Simulation summary

Crystal	Symmetry	Functional	Theoretical band gap [eV]
Y11MnGa20O48	C2	r2SCANh	2.35